Task: estimate the revTPSS result for TiCo2CuAlGa (Pmm2, No. 25) (Pmm2-ordered, unlike-pair fraction 0%) (remark: doubtful: it includes the strain energy of another functional's geometry).
Answer: energy relative to the Pmm2 ordering with 50% unlike pairs -1.990 meV/atom